First-principles data

When tetragonal Pt4Co (I4/mmm) (spin polarization neglected) is calculated with LDA (remark: doubtful: it includes the strain energy of another functional's geometry), the E − E(FM start) is 200.4 meV per Co atom.
When tetragonal Ga5CoY (P4/mmm) is calculated with PBEsol, the N(E) within ~0.2 eV of EF is 0.269 states/eV per atom.
We ran WC on tetragonal ordered Mg0.5Zn0.5Se (P4/mmm) and found that its volume is 19.4 Å^3/atom.
We ran r²SCAN+rVV10 on orthorhombic PbCO3 (Pmmn) (at p = 2 GPa) and found that its longest C bond length in the first coordination shell is 1.303 Å and its ΔV/V is -2.865 %.
When tetragonal Al9NiRu2Ti4 (P4mm) is calculated with rMS-RPBEl, the N(E) within ~0.4 eV of EF is 0.662 states/eV per atom.
When trigonal GaNiCo8W2 (P3m1) is calculated with r2SCAN, the total magnetic moment per atom is 1.05 μB/atom.
When tetragonal Ga2CuIr2CrZr2 (P-4m2) is calculated with MACE-MPA-0 (machine-learned potential), the lowest zone-center optical phonon frequency (negative if imaginary) is 42.51 cm^-1.
When CrMoN2 (P4/mmm) is calculated with MACE-MPA-0 (machine-learned potential), the formation energy from the elements is -0.26 eV atom⁻¹.
We ran MACE-MPA-0 (machine-learned potential) on tetragonal GaNi5P (P4/mmm) and found that its lowest zone-center optical phonon frequency (negative if imaginary) is 126.0 cm^-1.
We ran rSCAN on monoclinic Al3BNP3 (Cm) (-1% isotropic strain within the (010) plane) and found that its calculated band-gap energy is 0.70 eV.
When VRu4Ge3 (I4/mmm) is calculated with BEEF-vdW, the formation energy from the elements is -0.26 eV atom⁻¹.
When BeGePSb (Cc) is calculated with PBEsol, the polycrystalline shear modulus in the Voigt-Reuss-Hill approximation is 49.38 GPa, the E_Hill is 120.4 GPa, the isotropic Poisson ratio (VRH) is 0.219, the aggregate compressional wave velocity VP is 5.408 km s⁻¹, the polycrystalline transverse sound velocity is 3.243 km s⁻¹ and the elastic-constant Debye temperature TD is 388.9 K.
We ran r²SCAN+SOC on tetragonal GaZn8Ti10Ge (I4/mmm) and found that its formation energy from the elements is -0.28 eV atom⁻¹.
We ran HSE06 on In6N2P3Sb (Pm) (+0.5% biaxial strain in the (010) plane) and found that its calculated band-gap energy is 0.00 eV.
We ran HSE06 on RuCo5 (P-62m) (remark: doubtful: it includes the strain energy of another functional's geometry) and found that its formation energy from the elements is 0.16 eV atom⁻¹.
When tetragonal GaCo4Pt4 (I4/mmm) is calculated with LDA, the N(E) within ~0.2 eV of EF is 1.019 states/eV per atom, the spin polarization near EF is -49.56 %, the maximum local spin moment is 1.653 μB, the spin-orbit-induced magnetic anisotropy energy (positive for an easy axis) is 0.391 meV atom⁻¹, the uniaxial magnetocrystalline anisotropy constant Ku (positive for easy axis) is 4.957 MJ/m³ and the orbital part of the moment on the most strongly magnetic element is 0.059 μB.
When RhCo6Pt (P-6m2) is calculated with TPSS, the N(E) within ~0.2 eV of EF is 0.768 states/eV per atom, the spin polarization near EF is -51.44 % and the maximum local spin moment is 1.743 μB.
When Pb3Hg2Se2Te3 (Immm) is calculated with r2SCAN, the volume is 30.4 Å^3/atom.
We ran PET-OMAD-S (machine-learned potential) on rhombohedral Cu2Mo2Nb3 (R3m) (at p = 3 GPa) and found that its volume is 15.3 Å^3/atom.
We ran PET-OMAD-S (machine-learned potential) on orthorhombic Pb3GaPd2 (Fmm2) and found that its volume is 21.4 Å^3/atom.
We ran WC on Co3Ni (P-6m2) (-0.5% biaxial strain in the (0001) plane) and found that its N(E) within ~0.2 eV of EF is 0.972 states/eV per atom, its Fermi-surface average of vF is 3.017 10⁵ m/s, its spin polarization near EF is -68.45 % and its maximum local spin moment is 1.678 μB.
We ran HSE06 on rhombohedral BiAuSr (R3m) and found that its calculated band-gap energy is 0.00 eV.
When Mn2NiSi (I4/mmm) is calculated with PBEsol, the lowest zone-center optical phonon frequency (negative if imaginary) is 119.1 cm^-1.
We ran MACE-MPA-0 (machine-learned potential) on tetragonal GaNi7As2 (I4/mmm) (+2% isotropic strain within the (001) plane) and found that its volume is 12.8 Å^3/atom.